Simulation summary

According to HSE06 with spin–orbit coupling, n-type carriers in 2H-ZnSe has a Seebeck coefficient S at T = 600 K and doping concentration 1e+18 cm⁻³ of -331 μV K⁻¹, a Seebeck coefficient S at T = 600 K and doping concentration 1e+19 cm⁻³ of -151 μV K⁻¹ and a Seebeck coefficient S at T = 600 K and doping concentration 1e+20 cm⁻³ of -44 μV K⁻¹.

According to HSE06 with spin–orbit coupling, n-type carriers in scheelite-type SrZnF4 has a Seebeck coefficient S at T = 600 K and doping concentration 1e+18 cm⁻³ of -508 μV K⁻¹, a Seebeck coefficient S at T = 600 K and doping concentration 1e+19 cm⁻³ of -311 μV K⁻¹ and a Seebeck coefficient S at T = 600 K and doping concentration 1e+20 cm⁻³ of -134 μV K⁻¹.

At the HSE06 with spin–orbit coupling level, electrons in RbCu3S2 (space group C2/m) shows a Seebeck coefficient S at T = 600 K and doping concentration 1e+18 cm⁻³ of -428 μV K⁻¹, a Seebeck coefficient S at T = 600 K and doping concentration 1e+19 cm⁻³ of -236 μV K⁻¹ and a Seebeck coefficient S at T = 600 K and doping concentration 1e+20 cm⁻³ of -86 μV K⁻¹.

According to r2SCAN with spin–orbit coupling, n-type carriers in lanthanum aluminum sulfide La3AlS6 (space group Cmc21) has a Seebeck coefficient S at T = 600 K and doping concentration 1e+18 cm⁻³ of -636 μV K⁻¹, a Seebeck coefficient S at T = 600 K and doping concentration 1e+19 cm⁻³ of -438 μV K⁻¹, a Seebeck coefficient S at T = 600 K and doping concentration 1e+20 cm⁻³ of -244 μV K⁻¹ and a Seebeck coefficient S at T = 600 K and doping concentration 1e+21 cm⁻³ of -73 μV K⁻¹.

According to r2SCAN with spin–orbit coupling, electrons in In2Se2S (space group C2/m) has a Seebeck coefficient S at T = 600 K and doping concentration 1e+18 cm⁻³ of -408 μV K⁻¹, a Seebeck coefficient S at T = 600 K and doping concentration 1e+19 cm⁻³ of -235 μV K⁻¹, a Seebeck coefficient S at T = 600 K and doping concentration 1e+20 cm⁻³ of -151 μV K⁻¹ and a Seebeck coefficient S at T = 600 K and doping concentration 1e+21 cm⁻³ of -72 μV K⁻¹.

According to r2SCAN with spin–orbit coupling, hole carriers in InAsSe3 (space group Cmc21) (remark: The undoped crystal's own electrons and holes change the coefficient by 10 μV/K or more up to 10¹⁸ per cm³ at 900 K, and the second set's often at heavier doping and lower temperature too. Those values hang on the gap, and on giving electrons and holes the same relaxation time. r2SCAN usually makes a gap too narrow. HSE06 gives these bands a gap of 1.12 eV) has a Seebeck coefficient S at T = 600 K and doping concentration 1e+18 cm⁻³ of 651 μV K⁻¹, a Seebeck coefficient S at T = 600 K and doping concentration 1e+19 cm⁻³ of 454 μV K⁻¹, a Seebeck coefficient S at T = 600 K and doping concentration 1e+20 cm⁻³ of 269 μV K⁻¹ and a Seebeck coefficient S at T = 600 K and doping concentration 1e+21 cm⁻³ of 104 μV K⁻¹.

According to HSE06 with spin–orbit coupling, n-type carriers in lithium molybdenum sulfide LiMoS2 (space group P-1) has a Seebeck coefficient S at T = 600 K and doping concentration 1e+18 cm⁻³ of -709 μV K⁻¹, a Seebeck coefficient S at T = 600 K and doping concentration 1e+19 cm⁻³ of -511 μV K⁻¹, a Seebeck coefficient S at T = 600 K and doping concentration 1e+20 cm⁻³ of -315 μV K⁻¹ and a Seebeck coefficient S at T = 600 K and doping concentration 1e+21 cm⁻³ of -134 μV K⁻¹.

According to HSE06 with spin–orbit coupling, hole carriers in Cs2CO3 (space group Pnma) (remark: The holes are so heavy that they may hop rather than move in bands, which the calculation assumes) has a Seebeck coefficient S at T = 600 K and doping concentration 1e+18 cm⁻³ of 807 μV K⁻¹, a Seebeck coefficient S at T = 600 K and doping concentration 1e+19 cm⁻³ of 609 μV K⁻¹, a Seebeck coefficient S at T = 600 K and doping concentration 1e+20 cm⁻³ of 410 μV K⁻¹ and a Seebeck coefficient S at T = 600 K and doping concentration 1e+21 cm⁻³ of 208 μV K⁻¹.